Computed values

Formula, Case, Theory, Remark, Energy relative to the rutile phase [meV per formula unit]
brookite TiO2 with 1 Al for Ti and 1 Cl for O in 8 formula units, "lowest arrangement found, stress-free", LDA, the same calculation in r2SCAN+rVV10 missed its lab check; these methods wrongly put other TiO2 phases below rutile; the brookite cell's phonons weren't tested, -33.3